Simulation summary

- Li8Cd2As2Se3 (R-3m): r2SCAN electronic permittivity by r2SCAN 6.01
- Ba3WO6 (Fm-3m): r2SCANh volume 17.2 Å³ per atom
- KBaGaTeO6 (F-43m): DD-r2SCANH with spin-orbit coupling excess of the least direct gap over the band gap by DD-r2SCANH 0.00 eV
- Ni11CuSn2Te4 (P4mm): PBEsol density 8.96 g/cm³, energy above competing phases 20 meV/atom, states at Fermi level 0.65 per eV per atom
- FeB-type YNi (Pnma): r2SCAN calculated band gap 0.00 eV
- YZrOs4 (P6_3mc), (21-30) surface: r2SCAN work function 3.91 eV
- K2ZrO3 (Pnma): r2SCAN density 3.38 g/cm³, energy above competing phases -27 meV/atom, cohesive energy 5.34 eV/atom [experiment: density = 3.3 g/cm³ (single crystal, X-ray density, X-ray diffraction)]
- MgB2C2 (Cmce): PBEsol shear modulus 106 GPa, Young's modulus 262 GPa
- Ru2PtGa3 (Cmmm): r2SCAN formation energy -0.50 eV per atom
- V10S21 (P-1): r2SCAN+rVV10 density 3.41 g/cm³, energy above competing phases 30 meV/atom, cohesive energy 4.68 eV/atom, states at Fermi level 0.19 per eV per atom
- NaAlGeO4 (I-4): HSE06 volume 14.2 Å³ per atom
- LiTa3Os4 (P4/mmm): r2SCAN bulk modulus 269 GPa
- HfBi (P4/nmm): r2SCAN volume 28.3 Å³ per atom
- Na6O2Te (Pbam): HSE06 formation energy -1.12 eV per atom
- WBSe3 (R3m): HSE06+D3 calculated band gap 1.60 eV
- MgPdSe2 (P42/mmc): r2SCAN net magnetic moment 0.00 μB per atom